Simulation summary

lanthanum aluminum silicide (LaAl2Si2) [P-3m1], Al_i^0 center, 45-atom cell; LDA; density of states within about 0.4 eV of the Fermi energy 0.322 states/eV per atom
Ca-La-Co-Bi compound CaLa2CoBi [P4/mmm], Vac_La^0 center, 30-atom cell; r2SCAN+rVV10; density of states within about 0.4 eV of the Fermi energy 0.543 states/eV per atom
Pd9Au2Ag [P4/mmm]; PBEsol; density of states within about 0.4 eV of the Fermi energy 1.256 states/eV per atom; isotropic shear modulus μ (Hill approximation) 57.27 GPa; E_Hill 156.2 GPa; elastic stiffness c11 235.6 GPa; elastic stiffness c12 168.1 GPa; elastic stiffness c13 170.2 GPa
titanium hafnium niobium carbide (Ti2HfNb2C5) [R3m]; HSE06; density of states within about 0.4 eV of the Fermi energy 0.199 states/eV per atom
hafnium cobalt silicide (Hf3CoSi3) [C2/m], Sb_Si center (next to 3 Co, 5 Hf and 1 Si), 5.56% Sb; r2SCAN (remark: doubtful: the average over energy may be far from the value at the Fermi level itself, and can even change the other way); density of states within about 0.4 eV of the Fermi energy 0.490 states/eV per atom
Sr-Ag-Zn compound SrAg9Zn3 [P-1], Vac_Ag^0 center (12-fold site), 26-atom cell; r2SCAN; density of states within about 0.4 eV of the Fermi energy 0.327 states/eV per atom
Ti-Fe-Pt compound TiFePt14 [P4/mmm]; vdW-DF-cx; density of states within about 0.4 eV of the Fermi energy 1.079 states/eV per atom; spin polarisation of the electronic states near the Fermi level -2.23 %; maximum site-projected spin moment 3.191 μ_B
lanthanum aluminum germanide (La2AlGe2) [P4/mbm], Al_Ge^0 center, 30-atom cell; r2SCAN+SOC; density of states within about 0.4 eV of the Fermi energy 0.448 states/eV per atom
calcium yttrium selenide (CaY6Se8) [Fm-3m]; vdW-DF-C09 (remark: doubtful); density of states within about 0.4 eV of the Fermi energy 0.413 states/eV per atom
tantalum tungsten carbide (Ta3WC3) [R3m]; HISS; density of states within about 0.4 eV of the Fermi energy 0.345 states/eV per atom
Ir-Pt-Al compound Ir3PtAl4 [Pmmm]; r2SCAN+SOC; density of states within about 0.4 eV of the Fermi energy 0.237 states/eV per atom
AgSnBi [F-43m], Hg substituting for Ag, 1 in 8; LAK; density of states within about 0.4 eV of the Fermi energy 0.354 states/eV per atom
strontium lanthanum iron oxide (Sr3LaFe4O12) [Im-3m], La_Sr^0 center, 40-atom cell; r2SCAN; density of states within about 0.4 eV of the Fermi energy 0.226 states/eV per atom; net spin magnetic moment per cell 32.65 μ_B; maximum site-projected spin moment 3.437 μ_B
Ca-Au-Zn compound CaAu6Zn6 [P6/mmm]; HSE06; density of states within about 0.4 eV of the Fermi energy 0.298 states/eV per atom
C3Ge2Si3 [Pm], N_C center (site 1 of 3), 1 in 12; HISS; density of states within about 0.4 eV of the Fermi energy 0.139 states/eV per atom
Ag-In compound Ag5In [P-62m], Pb_In center, 1 in 6; HSE06; density of states within about 0.4 eV of the Fermi energy 0.254 states/eV per atom